Calculated properties

Calculations on a Zn atom (bonded to 4 O at 1.95 to 2.00 Å) in amorphous indium zinc oxide with an atomic In:Zn ratio of 1:5 (quenched, defect-free, sample ID 5) with HSE06 on r2SCAN geometries (remark: such values missed their lab check; a learned potential made the glass) yield a ⁶⁷Zn quadrupole coupling constant (C_Q) of 15.4 MHz. With LAK on r2SCAN geometries, we obtain for a Zn atom (bonded to 4 O; 3.24 Å from the defect) at an O vacancy holding one H (charge -1; as H on metal; the missing O was bonded to 1 Ga and 3 Zn; nearest metals Ga at 1.8 Å, Zn at 2.6 Å, Zn at 2.6 Å, Zn at 2.7 Å and Ga at 2.8 Å) in amorphous gallium zinc oxide with an atomic Ga:Zn ratio of 1:1 (remark: such values missed their lab check; a learned potential made the glass; metals trap two of the electrons; includes a lasting rearrangement of the glass; the sign means little, as η is near 1) a ⁶⁷Zn quadrupole coupling constant (C_Q) of -15.7 MHz. With DFT-r2SCAN, we obtain for a Zn atom (bonded to 3 O and 1 H; to 4 O without the defect; 1.80 Å from the defect) at an O vacancy holding two H (charge 0; as two H on metals; the missing O was bonded to 1 In and 3 Zn; nearest metals Zn at 1.9 Å, Zn at 2.0 Å, In at 2.1 Å, Zn at 2.7 Å and Zn at 2.9 Å) in amorphous indium zinc oxide with an atomic In:Zn ratio of 1:2 (remark: such values missed their lab check; a learned potential made the glass) a ⁶⁷Zn quadrupole coupling constant (C_Q) of -28.3 MHz and a quadrupolar asymmetry parameter η_Q of 0.42. Calculations on a Zn atom (bonded to 2 O and 1 H; to 3 O without the defect; 1.45 Å from the defect) at an O vacancy holding one H (charge -1; as H on metal; the missing O was bonded to 1 Ga and 3 Zn; nearest metals Zn at 1.5 Å, Ga at 1.7 Å, Zn at 2.0 Å, Zn at 2.3 Å and Ga at 3.4 Å) in amorphous In-Ga-Zn oxide (In:Ga:Zn = 1:3:6) with DFT-r2SCAN (remark: such values missed their lab check; a learned potential made the glass; metals trap two of the electrons, and in HSE06 such forms are almost never as stable as charge +1) yield a ⁶⁷Zn quadrupole coupling constant (C_Q) of -10.3 MHz and a quadrupolar asymmetry parameter η_Q of 0.60.